Simulation summary

With r2SCAN, we obtain for SrRhZnSn₂ [#129] a Fermi-level density of states of 0.41 per eV per atom.
With r2SCAN, we obtain for HfO₂ [#61] a Bader partial charge averaged over Hf sites of 2.73 e and a Bader partial charge averaged over O sites of -1.37 e.
With r2SCAN, we obtain for Ca₂PdCu₃Sn₄ [#115] a CIELAB lightness L* of 79, an a* value of 11, a color parameter b* of 14 and a chroma in the CIE L*a*b* colour space of 17.
With r²SCAN+U, we obtain for CsCeMnO₃ [#63] an n-type DOS effective mass of 0.44 m0, an electron effective density of states (Nc) at 300 K of 7.2e+18 cm⁻³, a separation between the lowest conduction band and the next one of the same spin of 0.32 eV, a hole density-of-states effective mass of 31 m0, an effective density of states in the valence band at 300 K of 4.3e+21 cm⁻³ and a VB1–VB2 splitting in the spin channel of the VBM of 0.00 eV.
With r2SCAN, we obtain for Co₅Ni₇ [#65] an ω_p of 6.31 eV, an rms Fermi velocity ⟨v_F²⟩^(1/2) of 4.55 ×10⁵ m/s, a ρ_0λ product of 7.99 ×10⁻¹⁶ Ω m², a minimum plasma frequency of 6.17 eV, a maximum plasma energy ħω_p of 6.56 eV and a ρλ product along the best axis of 6.53 ×10⁻¹⁶ Ω m².
With r²SCAN+rVV10, we obtain for C₁₉H₂₁NO₃ [#1] a hole eff. mass (21° from [101]) of 11 m0, a hole eff. mass (13° from [1−1−1]) of 16 m0 and a hole eff. mass (9° from [11−1]) of 22 m0.
With r2SCAN, we obtain for Sc₈Sn [#139] a Fermi-level density of states of 1.19 per eV per atom.
With r²SCAN+rVV10 shifted to the HSE06 gap, we obtain for C₃₀H₄₀Br₂O₂S₂ [#2] a refractive index for 589 nm light polarised at an angle of 23° to the a-axis of 1.68, a refractive index at 22° from [001] at a wavelength of 589 nm of 1.77 and a principal refractive index at 589 nm (18° from b) of 1.89.
Calculations on K₃CeU₂Te₆ [#12] with r²SCAN+rVV10 yield a net magnetic moment μ of 0.00 μ_B/atom.
With r²SCAN+U, we obtain for Rb₂KUBr₈ [#10] a U–Br nearest-neighbor distance of 2.70 Å, a K–Br nearest-neighbor distance of 3.11 Å and a Rb–Br nearest-neighbor distance of 3.23 Å.
With r²SCAN+rVV10, we obtain for Cs₂Se₃S₂ [#12] an absorption cross section per particle volume (C_abs/V) for a small sphere immersed in water, 400 to 700 nm of 14 μm²/μm³ and an absorption cross section per particle volume (C_abs/V) for a small sphere immersed in water, 700 to 1350 nm of 9.0 μm²/μm³.
With r²SCAN+rVV10, we obtain for H₂SO₄ [#14] a mean atoms-in-molecules (AIM) basin volume for H of 1.4 Å³, a mean atoms-in-molecules (AIM) basin volume for S of 3.6 Å³ and a mean atoms-in-molecules (AIM) basin volume for O of 15.6 Å³.
With r²SCAN+rVV10, we obtain for IO₂ [#14] an intralayer electron effective mass of 1.1 m0, an n-type DOS effective mass of 1.8 m0, an electron effective density of states (Nc) at 300 K of 6.1e+19 cm⁻³, a spacing of the two lowest CBs of 0.00 eV, a hole eff. mass of 1.1 m0 and an in-plane hole effective mass of 0.97 m0.
With r2SCAN, we obtain for LaPtAsO [P4/nmm] a density of states at the Fermi level with spin-orbit coupling of 0.34 per eV per atom.
Calculations on NbIr₄Zn₃ [#123] with r2SCAN yield a maximum ρλ over the transport axes of 20.3 ×10⁻¹⁶ Ω m².
Calculations on ScRuZn₂ [#139] with r2SCAN yield a real relative permittivity (n² − k²) at 633 nm of 17 and an imaginary part of the relative permittivity at 633 nm of 15.
With r2SCAN, we obtain for Mn₂CoZnN [#123] (remark: metallic, and in good metals electrons carry most of the heat) a Pugh ratio (K/G) of 1.83, a longitudinal sound velocity of 6.28 km/s, a transverse wave speed c_T of 3.53 km/s, an average acoustic velocity of 3.93 km/s, a Θ_D of 516 K and a minimal lattice thermal conductivity (k_min) of 1.4 W/(m K).
Calculations on CsLaCdS3 [Cmcm] with r²SCAN+rVV10 yield a Bader partial charge averaged over Cs sites of 0.83 e, a Bader partial charge averaged over La sites of 1.92 e, a Bader partial charge averaged over Cd sites of 0.78 e and a Bader partial charge averaged over S sites of -1.17 e.
With r2SCAN, we obtain for ZrPdCuIn [#216] a Fermi-level density of states of 0.37 per eV per atom.
Calculations on V(CO₃)₂ [#2] with r²SCAN+U+rVV10 yield an energy above the convex hull of 68 meV atom⁻¹ and a theoretical density of 3.13 g/cm3.
With r²SCAN+rVV10, we obtain for BaAg2Cl6 [Immm] a volume per atom of 26.0 Å³/atom.
Calculations on YCoNi2Ga4 [R-3m] with r2SCAN yield a mean atoms-in-molecules (AIM) basin volume for Y of 16.5 Å³, a mean atoms-in-molecules (AIM) basin volume for Co of 11.8 Å³, a mean atoms-in-molecules (AIM) basin volume for Ni of 14.5 Å³ and a mean atoms-in-molecules (AIM) basin volume for Ga of 15.8 Å³.
With r²SCAN+U shifted to the HSE06 gap, we obtain for FeF₃ [#191] a photon energy hν at the 1 per micron onset of direct absorption of 5.11 eV, a calculated excess of the optical onset over the energy gap of 0.07 eV, a photon energy hν at the 10 per micron onset of direct absorption of 5.82 eV, a 589 nm absorption coefficient due to k-conserving transitions of 0.00 per μm and an ideal solar cell efficiency for a 0.5 μm thick absorber with direct absorption only of 0.0 %.
Calculations on AlTi2O4 [I-4] with r²SCAN+U shifted to the HSE06 gap yield a refractive index at 589 nm (E ⊥ c) of 1.26 and a RI at 589 nm (along c) of 2.56.